DFT results

## murashkoite (iron monophosphide), +4.5% equibiaxial strain in (001)
PBEsol results
first-shell P bond distance (max.): 2.695 Å
strain perpendicular to the (001) plane: -2.844 %

## PAsO4 (space group Pnma), -1% biaxial strain in the (100) plane
r²SCAN+D3(BJ) results
first-shell P bond distance (max.): 1.566 Å
strain perpendicular to the (100) plane: 0.865 %

## β-tungsten diphosphide, ε_[010] = -2%, uniaxial
PBE results
first-shell P bond distance (max.): 2.160 Å
strain averaged over the two transverse directions: 0.501 %

## Nb2AsP (space group #44), -1.5% equibiaxial strain in (001)
PBEsol results
first-shell P bond distance (max.): 2.525 Å
strain perpendicular to the (001) plane: 1.572 %

## Ga2Al2PAs3 (space group #8), ε_[100] = +1%, uniaxial
PBEsol results
first-shell P bond distance (max.): 2.396 Å
strain averaged over the two transverse directions: -0.210 %

## TaNbP2 (space group Imm2), -1.6% biaxial strain in the (001) plane
PBE results
first-shell P bond distance (max.): 2.530 Å
strain perpendicular to the (001) plane: 1.628 %

## aluminum gallium phosphide (Al2GaP3) (space group #9), -1.5% equibiaxial strain in (001)
PBEsol results
first-shell P bond distance (max.): 2.363 Å
strain perpendicular to the (001) plane: 0.823 %

## In4Al2P3As3 (space group Pmm2), -1% biaxial strain in the (001) plane
PBEsol results
first-shell P bond distance (max.): 2.545 Å
strain perpendicular to the (001) plane: 1.102 %

## aluminum gallium phosphide (AlGa5P6) (space group #8), +1% equibiaxial strain in (100)
PBE results
first-shell P bond distance (max.): 2.402 Å
strain perpendicular to the (100) plane: -0.418 %

## GaAl2PAs2 (space group #8), -0.75% equibiaxial strain in (001)
PBEsol results
first-shell P bond distance (max.): 2.378 Å
strain perpendicular to the (001) plane: 0.603 %

## lithium iron(III) pyrophosphate (space group #4), ε_[001] = -3%, uniaxial
PBE results
remark: not the ground state
first-shell P bond distance (max.): 1.621 Å
strain averaged over the two transverse directions: 1.126 %

## Ni2PAs (space group #38), ε_[010] = +1.5%, uniaxial
PBEsol results
first-shell P bond distance (max.): 2.379 Å
strain averaged over the two transverse directions: -0.530 %

## B5NP4 (space group #8), ε_[010] = -3%, uniaxial
PBEsol results
first-shell P bond distance (max.): 1.997 Å
strain averaged over the two transverse directions: 0.363 %

## InGa3P3Sb (space group #25), ε_[100] = -2.4%, uniaxial
PBE results
first-shell P bond distance (max.): 2.581 Å
strain averaged over the two transverse directions: 0.564 %

## Al4PAs2Sb (space group Pmm2), +1% biaxial strain in the (001) plane
PBEsol results
first-shell P bond distance (max.): 2.425 Å
strain perpendicular to the (001) plane: -1.048 %

## Zr7P4O8 (space group #2)
r²SCAN results
first-shell P bond distance (max.): 2.726 Å

## tantalum niobium phosphide (TaNb2P3) (space group #43), +1.5% equibiaxial strain in (001)
PBEsol results
first-shell P bond distance (max.): 2.548 Å
strain perpendicular to the (001) plane: -1.370 %

## TaNbAsP (space group #44), -2.4% equibiaxial strain in (010)
PBEsol results
first-shell P bond distance (max.): 2.535 Å
strain perpendicular to the (010) plane: 2.316 %

## rhenium cobalt phosphide (ReCoP) (space group #62)
PBE results
first-shell P bond distance (max.): 2.653 Å

## molybdenum iron phosphide (MoFeP) (space group #62)
PBEsol results
first-shell P bond distance (max.): 2.570 Å

## GaAlNP (space group Cm), -0.8% biaxial strain in the (001) plane
r²SCAN results
first-shell P bond distance (max.): 2.380 Å
strain perpendicular to the (001) plane: 0.655 %

## indium aluminum phosphide (In5AlP6) (space group #8), ε_[001] = -1%, uniaxial
PBEsol results
first-shell P bond distance (max.): 2.559 Å
strain averaged over the two transverse directions: 0.280 %

## BaPSe3 (space group P21/c), +1.6% uniaxial strain along [001]
PBE results
first-shell P bond distance (max.): 2.273 Å
strain averaged over the two transverse directions: -0.580 %

## indium gallium aluminum phosphide (InGaAl2P4) (space group #6), ε_[010] = +1.5%, uniaxial
r²SCAN results
first-shell P bond distance (max.): 2.554 Å
strain averaged over the two transverse directions: -0.357 %

## Ga6PAs2Sb3 (space group #6), ε_[010] = -0.5%, uniaxial
PBEsol results
first-shell P bond distance (max.): 2.462 Å

## In5P2Sb3 (space group #44), ε_[010] = +1%, uniaxial
r²SCAN results
first-shell P bond distance (max.): 2.626 Å
strain averaged over the two transverse directions: -0.258 %

## maricite NaMnPO4 (space group Pnma), -1% biaxial strain in the (100) plane
r²SCAN results
remark: not the ground state
first-shell P bond distance (max.): 1.556 Å
strain perpendicular to the (100) plane: 1.065 %

## B4N2AsP (space group #1), ε_[001] = +1%, uniaxial
PBEsol results
first-shell P bond distance (max.): 2.006 Å
strain averaged over the two transverse directions: -0.383 %

## InGaAlP3 (space group Cm), -0.8% biaxial strain in the (100) plane
r²SCAN results
first-shell P bond distance (max.): 2.550 Å
strain perpendicular to the (100) plane: 0.489 %

## GaAl5N3P3 (space group #8), +0.5% equibiaxial strain in (001)
PBEsol results
first-shell P bond distance (max.): 2.441 Å
strain perpendicular to the (001) plane: -0.400 %

## Ga3AlP2As2 (space group #6), -1.6% equibiaxial strain in (001)
PBE results
first-shell P bond distance (max.): 2.381 Å
strain perpendicular to the (001) plane: 0.903 %

## InGaPSb (space group #25)
PBEsol results
first-shell P bond distance (max.): 2.569 Å